Calculated properties

rev-vdW-DF2 gives ClF<sub>3</sub> on a (2×2)-O overlayer at fcc hollows on Ir(111), θ_O = 1/4 ML (adsorbed without dissociation, 0.98/nm²) (remark: partly dissociated, with a bond stretched by over 18%; at best metastable, as a reacted form is lower in r2SCAN+rVV10) a length of the shortest adsorbate-to-surface F-Ir bond of 2.07 Å.